First-principles data

SrMgPdZn2 (space group Imm2) was studied in DFT-r2SCAN, where its field gradient Vzz (Sr) equals 3.99 ×10²¹ V/m², its field gradient's asymmetry (Sr) equals 0.30, its quadrupole coupling size (Sr) equals 29.4 MHz, its highest NQR line (Sr) equals 4.87 MHz, its field gradient Vzz (Mg) equals -0.49 ×10²¹ V/m² and its field gradient's asymmetry (Mg) equals 0.96.

Within DFT-r2SCAN, V2Fe3 (space group I4/mmm) is found to have a field gradient Vzz (V) of 0.25 ×10²¹ V/m², a field gradient's asymmetry (V) of 0.00, a quadrupole coupling size (V) of 0.309 MHz and a highest NQR line (V) of 0.066 MHz.

Sr2HfNbO6 (space group C2/m) was studied in DFT-r2SCAN, where its field gradient Vzz (Sr) equals -3.04 ×10²¹ V/m², its field gradient's asymmetry (Sr) equals 0.45, its quadrupole coupling size (Sr) equals 22.4 MHz, its highest NQR line (Sr) equals 3.67 MHz, its field gradient Vzz (Hf) equals -2.95 ×10²¹ V/m² and its field gradient's asymmetry (Hf) equals 0.40.

Within DFT-r2SCAN, SrRu2Al10 (space group Cmcm) is found to have a field gradient Vzz (Sr) of -0.45 ×10²¹ V/m², a field gradient's asymmetry (Sr) of 0.03, a quadrupole coupling size (Sr) of 3.32 MHz, a highest NQR line (Sr) of 0.553 MHz, a field gradient Vzz (Ru) of 3.57 ×10²¹ V/m² and a field gradient's asymmetry (Ru) of 0.67.

Within r²SCAN+rVV10, Ba2Ca2Sb2O (space group I4/mmm) is found to have a field gradient Vzz (Ba) of 0.92 ×10²¹ V/m², a field gradient's asymmetry (Ba) of 0.00, a quadrupole coupling size (Ba) of 5.25 MHz, a highest NQR line (Ba) of 2.62 MHz, a field gradient Vzz (Ca) of -3.49 ×10²¹ V/m² and a field gradient's asymmetry (Ca) of 0.00.

Within r²SCAN+rVV10, FrBaSb (space group Pnma) is found to have a field gradient Vzz (Fr) of 11.3 ×10²¹ V/m², a field gradient's asymmetry (Fr) of 0.80, a field gradient Vzz (Ba) of 5.76 ×10²¹ V/m², a field gradient's asymmetry (Ba) of 0.34, a quadrupole coupling size (Ba) of 32.9 MHz and a highest NQR line (Ba) of 16.8 MHz.

ordered Ga0.6Al0.4 (space group Fdd2) was studied in DFT-r2SCAN, where its field gradient Vzz (Al) equals -0.84 ×10²¹ V/m², its field gradient's asymmetry (Al) equals 0.86, its quadrupole coupling size (Al) equals 2.97 MHz and its highest NQR line (Al) equals 0.805 MHz.

Within r²SCAN+rVV10, Cs2SeCl4 (space group I4/mmm) is found to have a field gradient Vzz (Cl) of 18.1 ×10²¹ V/m², a field gradient's asymmetry (Cl) of 0.04, a quadrupole coupling size (Cl) of 35.7 MHz and a highest NQR line (Cl) of 17.9 MHz.

Within DFT-r2SCAN, Ca8NiAg2 (space group C2/m) is found to have a field gradient Vzz (Ni) of -1.60 ×10²¹ V/m², a field gradient's asymmetry (Ni) of 0.49, a quadrupole coupling size (Ni) of 6.28 MHz, a highest NQR line (Ni) of 3.27 MHz, a field gradient Vzz (Ag) of -3.29 ×10²¹ V/m² and a field gradient's asymmetry (Ag) of 0.91.

Within DFT-r2SCAN, Mn3Ga2Al (space group Cmmm) is found to have a field gradient Vzz (Ga) of -3.26 ×10²¹ V/m², a field gradient's asymmetry (Ga) of 0.07, a quadrupole coupling size (Ga) of 13.5 MHz, a highest NQR line (Ga) of 6.74 MHz, a field gradient Vzz (Al) of -1.28 ×10²¹ V/m² and a field gradient's asymmetry (Al) of 0.02.

BaMgCu (space group I4/mmm) was studied in DFT-r2SCAN, where its field gradient Vzz (Ba) equals 0.36 ×10²¹ V/m², its field gradient's asymmetry (Ba) equals 0.00, its quadrupole coupling size (Ba) equals 2.04 MHz, its highest NQR line (Ba) equals 1.02 MHz, its field gradient Vzz (Mg) equals 1.15 ×10²¹ V/m² and its field gradient's asymmetry (Mg) equals 0.44.

MnHP2O7 (space group P21/c) was studied in r²SCAN+U, where its field gradient Vzz (Mn) equals -2.95 ×10²¹ V/m², its field gradient's asymmetry (Mn) equals 0.11, its quadrupole coupling size (Mn) equals 23.5 MHz, its highest NQR line (Mn) equals 7.04 MHz, its field gradient Vzz (H) equals 2.42 ×10²¹ V/m² and its field gradient's asymmetry (H) equals 0.08.

Ca2FeSbO6 (space group P21/c) was studied in r²SCAN+U, where its field gradient Vzz (Sb) equals -1.36 ×10²¹ V/m², its field gradient's asymmetry (Sb) equals 0.66, its quadrupole coupling size (Sb) equals 17.8 MHz and its highest NQR line (Sb) equals 4.98 MHz.

Within r²SCAN+rVV10, FrK3Te2 (space group Pmc21) is found to have a field gradient Vzz (Fr) of 13.4 ×10²¹ V/m² and a field gradient's asymmetry (Fr) of 0.06.

Within DFT-r2SCAN, SrAu2O4 (space group I41/a) is found to have a field gradient Vzz (Sr) of 1.82 ×10²¹ V/m², a field gradient's asymmetry (Sr) of 0.00, a quadrupole coupling size (Sr) of 13.5 MHz, a highest NQR line (Sr) of 2.24 MHz, a field gradient Vzz (O) of -14.5 ×10²¹ V/m² and a field gradient's asymmetry (O) of 0.69.

Y2Pd2Al (space group C2/c) was studied in DFT-r2SCAN, where its field gradient Vzz (Y) equals 4.57 ×10²¹ V/m², its field gradient's asymmetry (Y) equals 0.40, its field gradient Vzz (Pd) equals 13.4 ×10²¹ V/m², its field gradient's asymmetry (Pd) equals 0.29, its quadrupole coupling size (Pd) equals 213 MHz and its highest NQR line (Pd) equals 63.0 MHz.